First-principles data

When an N atom (in a molecule with no bond to the surface; bonded to N and C; accepting an H bond from O) of intact adsorbed benzotriazole on Si(100)-(2×1), with one OH and one H on each dimer, and every OH on the same side of the row (coverage 0.85 per nm²) is calculated with PBEsol ΔSCF on r2SCAN+rVV10 geometries (remark: its lab check passed, but had no case like this; the surface is metastable, as it has a lower form; less sure, as electrons probably drifted into a level that the hole pulls down), the EB(N 1s) (adsorbate-free surface E_vac = 0, calibrated to one experimental line) is 404.94 eV.
We ran r2SCAN ΔSCF on r2SCAN+rVV10 geometries on an N atom (in H3N2; bonded to 2 H and N, and to Cu of the surface) of the adsorbed product of the step N2H4 → NHNH2* + H* (N2H4 dissociates at a bond to H) on bare Cu(110) slab (adsorption density 0.93 nm⁻²) (remark: the product may have lower forms) and found that its N 1s core-level binding energy (CLBE, Fermi-level reference, aligned to one measured peak) is 400.31 eV.
We ran r2SCAN ΔSCF on r2SCAN+rVV10 geometries on an N atom (in C4H12N2Si; bonded to 2 C and Si, and to Ir of the surface) of reacted SiH2(NMe2)2 (split into C4H12N2Si (on Ir and O), H (on O) and H (on Ir)) on Ir(111)-(2×2)-O (θ = 1/4, fcc sites) (adsorption density 0.98 nm⁻²) (remark: its lab check passed, but had no case like this; other products may be lower) and found that its N 1s core-level binding energy (CLBE, Fermi-level reference, aligned to one measured peak) is 398.80 eV.